DFT results

Q: What does DFT (r2SCAN) give for the Si–Si complex (SiHf–SiHf) in m-HfO2 (M_tot = 1 μ_B at q = -1, M_tot = 0 μ_B at q = -2) (remark: one charge is never the lowest (negative U); such energies were too low in their lab check)?
A: The vertical photoionization energy (electron release from charge -2) is 1.73 eV.

Task: estimate the DFT (r2SCAN) result for a Mn-on-Sn substitution (MnSn) in rutile SnO2 in P42/mnm (M_tot = 3 μ_B at q = 0, M_tot = 4 μ_B at q = -1) (remark: one charge would lose its carrier to a band; such energies were too low in their lab check).
Answer: vertical photoionization energy (electron release from charge -1) 0.61 eV and vertical emission energy if radiative (hole capture at charge -1) 1.17 eV

Q: What does hybrid DFT (HSE06) give for the Al–vacancy complex (AlGa–VO) in beta-Ga2O3 in C2/m (O site with 3 Ga neighbours at a mean 1.91 Å and Ga site with 6 O neighbours at a mean 2.00 Å, magnetic moment 0 μ_B at q = +2 and 1 μ_B at q = +1, metastable configuration at q = +2) (remark: one charge is never the lowest (negative U); the pair isn't bound at some charges; such energies were too low in their lab check)?
A: The vertical photoionization energy (electron release from charge +1) is 2.89 eV.

Q: What does HISS give for interstitial Cu (Cu_{i}) in α-Al2O3 (spin-polarized, total moment 1 μB at charge state 0 and 0 μB at charge state -1, not the lowest-energy structure but a metastable one at charge state -1) (remark: one charge is never the lowest (negative U); such values missed their lab check)?
A: The vertical photoionization energy (electron release from charge -1) is 2.98 eV and the vertical emission energy if radiative (hole capture at charge -1) is 6.47 eV.